First-principles data

(001)-oriented monoclinic HfO$_{2}$ between (001)-oriented Ti$_{3}$AlC electrodes, Ti atom (bonded to 1 C at 2.12 Å, 1 Cl at 2.43 Å, 4 Al at 2.64 to 3.09 Å and 1 Hf at 3.24 Å; bonded to the added Cl; in the electrode's outer plane) at Cl on O's site (2.2 Å into the monoclinic HfO2(001) from the electrode's outer plane) in a stack by r2SCAN ΔSCF (remark: atoms' shifts narrowly missed their lab check; one small model of the interface; the stack's own moments are left out) => Ti 2p CLS vs. the same atom with the defect absent -0.45 eV
ordered Hf$_{0.5}$Zr$_{0.5}$O$_{2}$ [Pc, monoclinic], Sr on the Hf site next to Ti on the Hf site, polar orthorhombic phase, Hf and Zr in alternate (001) planes, charge -2, atom: Ti with 7 O at 1.79 to 2.57 Å, part of the defect by PBEsol ΔSCF on r2SCAN geometries (remark: such values missed their lab check, which had only other elements) => ΔE$_{B}$(Ti 2p) relative to Ti_Hf (q = 0) -0.51 eV
metal-insulator-metal stack (amorphous HfO$_{2}$, TiN(001) electrodes), Ti atom (bonded to 5 N at 2.01 to 2.16 Å; 2.2 Å from the defect's centre; in the electrode's outer plane) at an O vacancy (2.2 Å into the amorphous HfO2 from the electrode's outer plane) in a stack by r2SCAN ΔSCF (remark: atoms' shifts narrowly missed their lab check; one small model of the interface; the stack has a lower, rebuilt form; includes a wider rearrangement of the stack; atoms move off their sites) => Ti 2p CLS vs. the same atom with the defect absent -0.12 eV
amorphous HfO2 and amorphous SiO2 between TiN(001) electrodes with 1.7 more O per nm², Ti atom (bonded to 5 N at 2.05 to 2.25 Å and 1 Si at 2.87 Å; 1.9 Å from the defect's centre; in the electrode's outer plane against the amorphous SiO2) at an O vacancy (2.0 Å into the amorphous SiO2 from the electrode's outer plane) in a stack by LAK ΔSCF on r2SCAN geometries (remark: atoms' shifts narrowly missed their lab check; one small model of the interface; the stack has a lower, rebuilt form) => Ti 2p CLS vs. the same atom with the defect absent -0.54 eV
4H-silicon carbide [P6$_{3}$mc, hexagonal], Ti interstitial defect, 4H polytype, charge +4, atom: Ti with 6 C at 1.97 to 2.44 Å and 6 Si at 2.33 to 2.48 Å, part of the defect by HSE06 ΔSCF on r2SCAN geometries (remark: such values missed their lab check, which had only other elements) => ΔE$_{B}$(Ti 2p) relative to Ti_Si (q = 0) 2.07 eV
monoclinic gallium oxide, Li on the Ga site next to Ti on the Ga site, charge -1, on the Ga site with 6 O at 1.94 to 2.07 Å, atom: Ti with 6 O at 1.79 to 2.21 Å, part of the defect by PBEsol ΔSCF on r2SCAN geometries (remark: such values missed their lab check, which had only other elements; less sure, as charge may have moved towards the hole) => ΔE$_{B}$(Ti 2p) relative to Ti_Ga (q = +1) -1.01 eV
B1 magnesium oxide, Na on the Mg site next to Ti on the Mg site, charge +1, atom: Ti with 6 O at 1.93 to 2.04 Å, part of the defect by PBEsol ΔSCF on r2SCAN geometries (remark: such values missed their lab check, which had only other elements) => ΔE$_{B}$(Ti 2p) relative to Ti_Mg (q = +2) -0.47 eV